- AlIr (Pm-3m, cubic), I interstitial (I(i)), p(HI) = p(H2) = 1 bar, assuming no compound formation: r²SCAN+rVV10 on rescaled r²SCAN geometries (remark: not checked against measurements; the real crystal is probably full of vacancies, unlike this ideal one; the small cell strains the interstitial, raising its energy) log10 of the solubility in I atoms per host atom (100 °C) -199.1, log10 of the solubility in I atoms per host atom (400 °C) -112.6, log10 of the solubility in I atoms per host atom (800 °C) -72.5
- RhSi (Pnma), interstitial I, I takes a site of Si and pushes that atom out, under 1 bar of I2, if no compound forms: PBEsol on rescaled r²SCAN geometries (remark: not checked against measurements; the lowest interstitial has a host atom off its site, which may take a high barrier to reach; the small cell strains the interstitial, raising its energy) log10 of the solubility in I atoms per host atom (100 °C) -84.1, log10 of the solubility in I atoms per host atom (400 °C) -48.8, log10 of the solubility in I atoms per host atom (800 °C) -32.3